MgZn4Te5 in I-4m2
functional: PBE0-1/3+SOC
calculated energy band gap: 3.2 eV

Al3 B1 N3 P1 in P3m1, #156
functional: B3PW91
calculated energy band gap: 2.9 eV

Ba1 Mg2 S3 in P-3m1, #164
functional: r²SCAN
calculated energy band gap: 2.0 eV

HfSnPt2Se8 in P2/m
functional: vdW-DF-cx
remark: doubtful: the gap is so narrow that the bands may be crossed or inverted
calculated energy band gap: 0.1 eV

Ge1 Si3 W4 in C2/m, #12, in the unit cell of Ti₄Si₃Ge
functional: r²SCAN
calculated energy band gap: 0.0 eV

Ba3 S1 Se2 in P-3m1, #164
functional: GW (G0W0 from HSE06)
calculated energy band gap: 3.7 eV

InGaAlSb3 in Cmc21
functional: LDA
calculated energy band gap: 0.3 eV

Al2SSe2 in Cc
functional: r2SCAN+D3(BJ)
calculated energy band gap: 3.3 eV

chalcopyrite GaAlN₂, (001)-plane biaxial strain: -2.25%, cell clamped out of plane
functional: r²SCAN
calculated energy band gap: 3.8 eV

Cd3Cu3S2Se4 in P-3m1
functional: LDA
calculated energy band gap: 0.0 eV

InAlN2 in Pmm2
functional: MS2
calculated energy band gap: 1.0 eV
lab value: Al0.5In0.5N (alloy, wurtzite, P63mc): optical gap 2.56 eV (film, sputtered on sapphire, degenerate n-type 10^20-10^21 cm-3, Burstein-Moss shifted)

MgAg2TiSe4 in I-4, +0.75% shear strain between [110] and [001]
functional: LDA
calculated energy band gap: 1.0 eV

Cd4 Mg1 S4 Se1 in R3m, #160, (11-20) plane strained biaxially by +1.6%
functional: HSE06
calculated energy band gap: 1.7 eV

Be1 Mg2 N2 in I4/mmm, #139
functional: HSE06
calculated energy band gap: 2.1 eV

Ni2 Rh1 Sn1 in P4/mmm, #123
functional: HSEsol
calculated energy band gap: 0.0 eV

In1 Pd3 in Pm-3m, #221
functional: r²SCAN
calculated energy band gap: 0.0 eV

Al1 Na1 O6 Pb2 in R3, #146
functional: DSH
calculated energy band gap: 2.5 eV

Cd3 Hg1 S3 Te1 in R3m, #160
functional: HSE06
calculated energy band gap: 0.2 eV

Ga1 Li3 in Fm-3m, #225, under 3 GPa pressure
functional: HSEsol
calculated energy band gap: 0.0 eV

Al2AsSb in R3m
functional: SG4
calculated energy band gap: 0.4 eV

Pt2CoAl3 in P4/mmm, +0.75% uniaxial strain along [110]
functional: HISS
calculated energy band gap: 0.0 eV

Ge1 In1 Te1 in R-3m, #166
functional: HISS+SOC
remark: doubtful: so small a gap may close between the k-points
calculated energy band gap: 0.0 eV

Al1 Cu2 Ru1 in F-43m, #216
functional: HSEsol
calculated energy band gap: 0.0 eV

Ca10 Cd1 Mg1 in I4/mmm, #139
functional: r²SCAN
calculated energy band gap: 0.0 eV